First-principles data

With LDA, we obtain for lanthanum yttrium cobalt oxide (LaYCo2O6) (space group R32, No. 155) (remark: doubtful: the cell and its end members may not have kept one structure) an excess enthalpy over a mechanical mixture of R-3c LaCoO3 and R-3c YCoO3 of 16.34 meV per atom.